Formula; Space group; Functional; Result
Fe2GeLaSi; I4mm, #107; DFT-r2SCAN; "average La Bader charge 1.48 e; average Fe Bader charge 0.14 e; average Ge Bader charge -0.97 e; average Si Bader charge -0.79 e"
CoGaRhTi; F-43m, #216; r2SCAN with spin–orbit coupling; "magnetocrystalline anisotropy K -0.41 MJ/m³; MAE -0.13 meV per magnetic atom"
C12H32Cl2CuN4O8; P-1; r2SCAN+rVV10; atomic volume 8 Å³ per atom
(H3O)ClO4; P21/c; r2SCAN+rVV10; electron band mass 0.61 m_e